Computed values

When orthorhombic Ge3SeTe2 [Pmmn] (uniaxial [100] strain of +2.4%, laterally clamped) is calculated with r2SCAN, the mean NN distance is 2.738 angstrom, the smallest first-neighbour distance of tellurium is 2.851 angstrom and the d_max from Te to its first coordination shell is 3.148 angstrom.
We ran r2SCAN on Fe2NiB [I-4] (+4.5% uniaxial strain along [100], other dimensions held) and found that its mean NN distance is 2.156 angstrom, its smallest first-neighbour distance of nickel is 2.127 angstrom and its d_max from Ni to its first coordination shell is 2.802 angstrom.
We ran r²SCAN+D3(BJ) on monoclinic Hf2Zr3Se4Te6 [Cm] (uniaxial [100] strain of -4.5%, laterally clamped) and found that its mean NN distance is 2.727 angstrom, its smallest first-neighbour distance of hafnium is 2.647 angstrom and its d_max from Hf to its first coordination shell is 2.887 angstrom.
We ran r²SCAN+D3(BJ) on monoclinic HfVS4 [C2/m] (same cell size and shape as HfSnS4) and found that its mean NN distance is 2.467 angstrom and its mean distance d_avg of the 6 nearest atoms from the V site is 2.451 angstrom.